crystal & space group & functional & remark & energy of mixing from VMoS2Te2 and VMoS2Se2 in the R3m structure [meV/atom] \\
\hline
V2Mo2S4Te3Se & Pm, No. 6 & TM & doubtful: it includes the strain energy of another functional's geometry & 3.336 \\